VO2(M1) (space group P2_1/c) by r²SCAN => minimum plasma energy over polarizations 1.65 eV, median-to-maximum ratio of the plasma frequencies along the three principal axes 0.94, fraction of incident solar radiation absorbed by a flat surface 63 %, T_vis (daylight, 10 nm thick film) 84 %, plasmonic FOM (−Re ε/Im ε) at 633 nm 0.00, reflectance R at λ = 633 nm 7 %